First-principles data

Formula, Symmetry, Theory, Spacing between the uppermost valence band and the next one of like spin [eV]
Tl3Mn2Cl2F5, I4/mmm, r2SCAN+U+rVV10, 0.00